First-principles data

With DFT-r2SCAN, we obtain for a (10-10)-oriented surface of Zr₂RuGa₃ (space group #194) (film 9.0 angstroms in thickness) a work function of 3.65 eV.